{"compound": "Bi4Te5Se", "space_group": "C2/m", "method": "r²SCAN+rVV10", "ΔH_f [eV/atom]": -0.2}
{"compound": "HgBiAs", "space_group": "P3m1", "method": "r²SCAN+rVV10", "ΔH_f [eV/atom]": 0.1}
{"compound": "scheelite hafnium germanate", "method": "r²SCAN", "ΔH_f [eV/atom]": -2.8}
{"compound": "niobium(III) oxide", "space_group": "C2/c", "method": "r²SCANh", "ΔH_f [eV/atom]": -2.6}
{"compound": "Rb2Tl4O7", "space_group": "P-31m", "method": "r²SCAN+rVV10", "ΔH_f [eV/atom]": -1.0}
{"compound": "MgTiNi", "space_group": "P4/nmm", "method": "r²SCAN", "ΔH_f [eV/atom]": -0.2}
{"compound": "Ba2MgTe3", "space_group": "Pnma", "method": "r²SCAN", "ΔH_f [eV/atom]": -1.8}
{"compound": "DyFe4Si2", "space_group": "Pnnm", "system": "non-spin-polarized", "method": "r²SCAN", "ΔH_f [eV/atom]": -0.1}
{"compound": "TbV4Fe8", "space_group": "I4/mmm", "method": "r²SCAN", "ΔH_f [eV/atom]": 0.0}
{"compound": "PrNi2As2", "space_group": "P4/nmm", "method": "r²SCAN", "ΔH_f [eV/atom]": -0.9}
{"compound": "Y3CSe2", "space_group": "P-3m1", "method": "rev-vdW-DF2", "ΔH_f [eV/atom]": -1.5}
{"compound": "Ag2MgSnS4", "space_group": "P-42m", "method": "r²SCAN+rVV10", "ΔH_f [eV/atom]": -0.6}
{"compound": "HfTi2N2", "space_group": "Immm", "method": "r²SCAN", "ΔH_f [eV/atom]": -1.7}
{"compound": "scandium tellurate", "space_group": "P321", "method": "HSE", "ΔH_f [eV/atom]": -2.6}
{"compound": "MnTaO4", "space_group": "P-1", "method": "r²SCAN", "ΔH_f [eV/atom]": -2.7}
{"compound": "Sr14Nb6O29", "space_group": "P1", "method": "r²SCAN+rVV10", "ΔH_f [eV/atom]": -3.2}
{"compound": "ternary skutterudite Rh2Ge3Se3", "method": "r²SCAN", "ΔH_f [eV/atom]": -0.6}
{"compound": "ZrPt2Cu", "space_group": "Pmmn", "method": "r²SCAN", "ΔH_f [eV/atom]": -0.9}
{"compound": "RbTlSiS3", "space_group": "C2/m", "method": "r²SCAN+rVV10", "ΔH_f [eV/atom]": -1.0}
{"compound": "ThCr2Si2-type SrPd2Sb2", "space_group": "I4/mmm", "method": "r²SCAN", "ΔH_f [eV/atom]": -0.8}
{"compound": "Ag2CdSiTe2Se2", "space_group": "C2", "method": "r²SCAN+rVV10", "ΔH_f [eV/atom]": -0.3}
{"compound": "Cr4SnSe8", "space_group": "F-43m", "method": "r²SCAN", "ΔH_f [eV/atom]": -0.7}
{"compound": "Cu2AsS3", "space_group": "Cmc21", "method": "r²SCAN", "ΔH_f [eV/atom]": -0.2}
{"compound": "SmRhSn", "space_group": "P-62m", "method": "r²SCAN", "ΔH_f [eV/atom]": -0.9}